Simulation summary

crystal; space group; case; method; remark; total spin moment ms of the cell [μB]; maximum local spin moment [μB]
In3SbS2Se4; Cm, #8; substitutional As on the Se site (As_Se) (site 4 of 4), 25% As doping; PBE+D3(BJ); doubtful; 0.240; 0.042